Calculated properties

ordered In₀.₅Ga₁.₅SbBi [C2, No. 5] by DFT-HSE06 (remark: doubtful: it includes the strain energy of another functional's geometry) => energy of mixing from In2SbBi and Ga2SbBi in the I-42d structure 7.536 meV/atom